Simulation summary

Compound  Space group  Theory  Elastic stiffness c44 [GPa]  Polycrystalline Poisson's ratio ν (Hill average)  Longitudinal sound velocity v$_{l}$ (polycrystalline) [km/s]  v$_{t}$ (polycrystal) [km/s]  Elastic Debye temperature θ$_{D}$ [K]
CoCu$_{3}$Al$_{4}$  No. 123  MACE-MPA-0 (machine-learned potential)  76.47  0.349  5.801  2.797  401.3